Calculated properties

* 2D heterostructure SnSe<sub>2</sub>/GeI<sub>2</sub>: r2SCAN+rVV10 with HSE06 band edges band offset CBM(SnSe<sub>2</sub>) − CBM(GeI<sub>2</sub>) -1.423 eV
* PbFI on SnSe2: r2SCAN+rVV10 with HSE06 band edges band offset CBM(PbFI) − CBM(SnSe<sub>2</sub>) 0.894 eV
* Mo0.5W0.5Te2 on WS2: r2SCAN+rVV10 with HSE06 band edges band offset CBM(Mo<sub>0.5</sub>W<sub>0.5</sub>Te<sub>2</sub>) − CBM(WS<sub>2</sub>) 0.151 eV
* GaS on Mo0.25W0.75Se2: r2SCAN+rVV10 with HSE06 band edges band offset CBM(GaS) − CBM(Mo<sub>0.25</sub>W<sub>0.75</sub>Se<sub>2</sub>) 0.085 eV
* 2D heterostructure HfS<sub>2</sub>/HfSe<sub>2</sub>: r2SCAN+rVV10 with HSE06 band edges band offset CBM(HfS<sub>2</sub>) − CBM(HfSe<sub>2</sub>) -0.119 eV
* 2D heterostructure SnS<sub>2</sub>/WSeTe: r2SCAN+rVV10 with HSE06 band edges (remark: unreliable, as it has next to no gap) band offset CBM(SnS<sub>2</sub>) − CBM(WSeTe) -1.502 eV
* 2D heterostructure WSi<sub>2</sub>N<sub>4</sub>/SnSb<sub>2</sub>Te<sub>4</sub>: r2SCAN+rVV10 with HSE06 band edges band offset CBM(WSi<sub>2</sub>N<sub>4</sub>) − CBM(SnSb<sub>2</sub>Te<sub>4</sub>) 1.397 eV
* 2D heterostructure InSe/WSe<sub>2</sub>: r2SCAN+rVV10 with HSE06 band edges band offset CBM(InSe) − CBM(WSe<sub>2</sub>) -0.522 eV